First-principles data

When Si vacancy in Pd2Si (space group P-62m) (the 2c Si site) is calculated with DFT (r2SCAN) (remark: the crystal distorts easily, so it may depend on the cell; a host atom left its site as it relaxed; may depend on the cell's size), the defect relaxation volume (180-site supercell) is 0.9 Å³ and the d_min(vacancy–Pd) is 2.27 Å.
We ran ωB97X-D3(BJ) on the product complex of the gas-phase protolysis Ir(EtCp)(cod) + HI → Ir(cod)I + EtCpH (singlet; EtCpH: 1-ethylcyclopentadiene, cod: 1,5-cyclooctadiene) and found that its H–C distance (bond formed in the reaction) is 1.10 Å and its Mayer bond order (MBO) of the H–C bond created during the reaction is 0.94.
We ran DFT (r2SCAN) on interstitial Ti in wurtzite GaN (space group P63mc) (in the lowest form on its migration path) (remark: not checked against measurements) and found that its defect relaxation volume in charge state +3 at E_F = E_VBM is 17.3 Å³ and its charge-state +3 relaxation volume, Fermi level pinned to the conduction band edge is 34.4 Å³.
When the reaction GeCl4 → GeCl3* + Cl* on amorphous Al2O3 with 7.2 OH/nm² (1.11 nm² periodic slab model) is calculated with rev-vdW-DF2//r2SCAN+rVV10 (remark: not checked against measurements; a product has no bond to the surface, and might desorb; one patch of a glass that a learned potential made; the slab has a lower form), the ΔE, separated reactants → adsorbed products is -0.91 eV.
When the band of the O-H stretch of hydrogen-bonded OH bonded to Si (the 3rd highest in wavenumber of 3 such; one mode per cell) at the reacting site after the step O-H* + SiMe2(NMe2)2 → O-SiMe(NMe2)2* + CH4 on amorphous SiO2 with 4.1 OH/nm² (slab model with a cell area of 1.5 nm²) is calculated with rev-vdW-DF2 (remark: one small patch, and a learned potential made the glass; the product may have lower forms), the mean bond distance of the stretching bonds is 1.033 Å.
We ran LAK ΔSCF on r2SCAN geometries on an O atom (neighbours Ga at 1.90 Å (which has 4 O), In at 2.12 Å (5 O), In at 2.29 Å (6 O), In at 2.32 Å (5 O)) in amorphous multicomponent oxide with In, Ga and Zn cations in a mole ratio of 2:1:1 (quenched, defect-free, sample ID 5) (remark: not checked against measurements; a learned potential made the glass) and found that its ΔE_B(O 1s) with respect to the pristine-film O average is 0.36 eV.
When polar orthorhombic (Pca21) Hf0.5Zr0.5O2 with Sn on 18.8% of the cation sites (stress-free, one quasi-random Hf13Zr13Sn6O64 cell, uniform polarization reversal through the tetragonal structure) is calculated with r2SCAN+rVV10 (remark: this method missed its lab check; real films switch at far lower fields), the theoretical intrinsic coercivity from the steepest slope of the polarization-reversal path, forward is 15.5 MV/cm and the homogeneous-switching coercive field from the path's steepest slope, backward is 14.1 MV/cm.
We ran r2SCAN+rVV10 on a short-circuited ZrB2(0001)/Al0.67Sc0.33N(0001)/ZrB2(0001) capacitor with a wurtzite film and Zr-terminated electrodes (8 cation layers thick, ordered alloy with zigzag minority-cation chains, AlB2-type ZrB2 strained to match the film, abrupt interfaces, single domain) (remark: not checked against measurements; carriers spilled into the film in r2SCAN+rVV10, so barriers and fields reflect a pinned band edge, not the interface) and found that its zero-field surface-normal polarization of the local structure at mid-thickness (layered hexagonal P6₃/mmc phase taken as P = 0) is 114.5 μC/cm2 and its electric displacement D at the film center is 118.9 μC/cm2.
We ran B3LYP-D4/C-PCM with no outer waters on the aqueous [Ni(C2H4NO2)(H2O)4]⁺ ion (octahedral, triplet, ligand bound by 1 amine N and 1 carboxyl O; ligand, in any protonation state: glycinate) and found that its bond length r(O-H) at the H bearing the most positive charge is 0.971 Å, its vibrational ZPE is 442.3 kJ mol⁻¹ and its CN of Ni is 6.
We ran r2SCAN+rVV10 on a freestanding HfO2 membrane with (211) faces and 5 cation layers, derived from the antipolar orthorhombic Pbca polymorph (indices defined for lattice constants 10.0, 5.2, 5.0 Å, nothing adsorbed) (remark: not checked against measurements; the k-mesh can miss a band edge) and found that its average ionization potential of the two surfaces is 7.06 eV, its EA (average of both surfaces) is 2.73 eV and its computed bandgap (counting any surface states) is 4.32 eV.
We ran rev-vdW-DF2//r2SCAN+rVV10 on the reaction SiMe2Cl2 → SiMe2Cl* + Cl* (SiMe2Cl2 = dichlorodimethylsilane) on pristine (100) surface of TiN (1.16 nm² periodic slab model) (remark: not checked against measurements) and found that its ΔE, separated reactants → adsorbed products is -1.41 eV.
When the tetragonal (P42/nmc) phase of ZrO2 doped with La on 12.5% of cation sites, with 3.12% of the O sites vacant for charge compensation (polar-phase (111) in-plane lattice, ε_∥ = -2%, this phase in its lowest-energy epitaxial orientation, single quasirandom Zr28La4O62 supercell) is calculated with DFT (LDA) (remark: the same calculation in r2SCAN+rVV10 missed its lab check; the tetragonal cell is distorted, and is tetragonal only on average), the tr(ε^S)/3 (static, relative) is 37.3, the static ε^S_33 in the film frame, fourfold axis at ~55° to the film normal is 45.1, the smallest principal component of the clamped static dielectric tensor is 23.5, the median principal value of the static relative permittivity tensor, constant strain is 32.2 and the largest principal static dielectric constant at fixed strain is 56.3.
We ran PBE0-D3(BJ)//ωB97X-D3(BJ) on the gas-phase dissociative electron attachment e⁻ + HfCl(NMe2)3 → HfCl(NMe2)2 + NMe2⁻ (remark: not checked against measurements) and found that its 0 K thermochemical limit for the reaction is 3.64 eV.
We ran LC-ωPBE-D3(BJ)/SMD//B3LYP-D4 on the transformation of H2O2 plus GeH2(OH)(GeH3) into H2O plus GeH2(OH)(OGeH3) under aqueous conditions (1 molar in pure water, molecules treated as undissociated, explicit solvent omitted) (remark: checked against only a few measurements) and found that its Δ_rG(25 °C) is -369.0 kJ mol⁻¹.
We ran r2SCAN ΔSCF on amorphous In-Ga oxide (In:Ga = 3:1) (defect-free, quenched sample 3) (remark: such values missed their lab check; a learned potential made the glass) and found that its change in mean BE(O 1s) − mean BE(In 3d) vs. crystalline In2O3 is -0.09 eV and its shift of the average ΔBE (O 1s − Ga 2p) from its value in crystalline β-Ga2O3 is -0.37 eV.
When H3PO4-mediated Si–O bond hydrolysis in Si(OSiH3)3–OH (SiO2 cluster model) in water (explicit solvation by 3 further H2O, 1 mol dm⁻³ etchant, by an associative mechanism) is calculated with LC-ωPBE-D3(BJ)/SMD//B3LYP-D4 (remark: this method missed its lab check), the effective activation Gibbs energy at 25 °C (maximum rise above the lowest preceding minimum, reactants included) is 73.6 kJ mol⁻¹ and the decadic logarithm of the Eyring–Polanyi rate per bond in s⁻¹ at 25 °C with etchant at 1 mol dm⁻³ is -0.1.